First-principles data

* SrGaSi2 [P4/mmm], at 0.5 GPa: MS2 mean density of states in a window of roughly ±0.2 eV centred on E_F 0.523 states/eV per atom
* ordered CdS₀.₈Se₀.₂ [R3m]: LDA m_e* 0.10 m₀
* NbTiN₂ [P6̄m2]: PET-OMAD-S (machine-learned potential) mean atomic volume 10 Å³/atom
* Sn [Immm]: PW91 (remark: doubtful: it includes the strain energy of another functional's geometry) energy referenced to the white-tin (A5) structure 28.64 meV per atom